Simulation summary

| formula | space group | system | theory | remark | calculated band gap [eV] |
|---|---|---|---|---|---|
| Ti5Ru7Sb3 | R3m | - | r2SCAN | - | 0.00 |
| Mg3GeO5 | R-3m | nonmagnetic calculation | r2SCAN+U | - | 4.27 |
| NbMn4P5 | P-6m2 | - | r2SCAN | - | 0.00 |
| NiCoMnMo4B7N7SeS7Br3Cl3 | P3 | - | r2SCAN+rVV10 | - | 0.45 |
| CsFeMoO5 | P212121 | - | r2SCAN | - | 2.30 |
| Hf3SiO8 | I-42m | - | HSE06 | - | 6.32 |
| CaSm2O4 | Pbam | - | r2SCANh | 4f levels left out | 3.86 |
| Ti3Nb2Mn5 | Amm2 | - | r2SCAN | - | 0.00 |
| BiMg3O5 | P1 | - | r2SCAN+rVV10 | - | 2.05 |
| Ba3Sm4O9 | R3 | - | r2SCANh | 4f levels left out | 4.44 |
| AuSe3 | P-1 | - | r2SCAN+rVV10 | - | 0.00 |
| Sr2La4Al5OsO18 | P-3 | - | HSE06 | - | 2.40 |
| δ-aluminum oxide hydroxide | Pmn21 | - | HSE06 | - | 7.86 |
| SrCaWO5 | P212121 | - | r2SCAN | - | 4.16 |
| ZnAu2SiS4 | I-4 | - | HSE06 with spin-orbit coupling | - | 1.59 |
| Ti3CrRu8GaGe3 | Pm-3m | - | r2SCAN | - | 0.00 |